compound & case & functional & remark & result \\
\hline
Ga vacancy near the Al$_2$SiO$_5$/GaN(0001) interface & 3.5-Å depth in GaN relative to interface 1, (0001) (Ga-polar) GaN face adjoining Al$_2$SiO$_5$, bonded to 4 N atoms & HSE06 & one site in one model; the defect moves or rebonds away from this site & total spin magnetic moment (q = +3) 0.00 Bohr magnetons; shortest distance between N atoms on opposite sides of the vacancy, charge state +3 1.52 Å \\
amorphous In-Ga-Zn oxide (In:Ga:Zn = 2:1:3) & Zn atom (with a share of the trapped electrons; neighbours O at 1.94, 1.97 and 2.35 Å; nearest metal Ga at 2.39 Å; 3.24 Å from the defect) at an O vacancy holding one H (charge -1; as H on metal; the missing O was bonded to 1 In and 3 Zn; nearest metals Zn at 2.0 Å, Zn at 2.2 Å, In at 2.2 Å, Zn at 2.4 Å and Zn at 3.2 Å) & r²SCAN & such values missed their lab check; a learned potential made the glass; it may ionize in a larger cell; metals trap two of the electrons, and in HSE06 such forms are almost never as stable as charge +1 & electric quadrupole interaction constant C_Q(⁶⁷Zn) 28.0 MHz; asymmetry η$_Q$ of the quadrupole coupling tensor 0.59 \\